Computed values

Experimentally, Si3N4 (amorphous) has an electron affinity of 2.1 eV. PBE predicts that the β-Si₃N₄ (0001) surface (P6₃/m) (4.4 Å film) has an electron affinity of 4.62 eV.
PBE+D3 predicts that GeSi₃O₈ (Cmmm) has a calculated largest energy gap near the Fermi level of 3.878 eV and a calculated E_gap (HOMO-LUMO) of 3.878 eV.
MACE-MPA-0 (machine-learned potential) gives the orthorhombic LaTaO₄ (010) surface (22.0 Å film) a surface energy per unit area of 0.69 J/m2.
PBEsol gives a sheet of TiVCr2O4Cl4 (remark: doubtful) a work function of 4.85 eV.